a mean-field microkinetic model on rev-vdW-DF2 (worse than guessing on published processes) predicts that CoSi<sub>2</sub> growth on the Si-terminated CoSi<sub>2</sub>(111) surface by thermal ALD with sequential pulses of the TMEDA adduct of CoCl<sub>2</sub> and then SiH<sub>3</sub>Cl (doses: 10 Pa for 2 s then 100 Pa for 10 s, with 5 s purges, tmeda: tetramethylethylenediamine) (remark: this model missed its lab check; growth from the precursor alone may be false; the precursor already loosens a ligand as it lands; the model has no sink for the precursor's carbon, so any that stays limits growth; some by-products' volatility is assumed; saturation is unsure, as dense layers rebuild the surface; self-limited growth; the amount may depend on the film's assumed reach) has a net per-cycle Co growth at 200 °C of 4.3 atoms/nm², a net per-cycle Si growth at 200 °C of 6.2 atoms/nm², a net per-cycle Co growth at 300 °C of 14 atoms/nm², a net per-cycle Si growth at 300 °C of 28 atoms/nm², a net per-cycle Co growth at 400 °C of 16 atoms/nm² and a net per-cycle Si growth at 400 °C of 32 atoms/nm².